DFT results

At the HISS level, In₃AlSb₄ (Amm2, no. 38) shows a volume of 32.9 Å3/atom.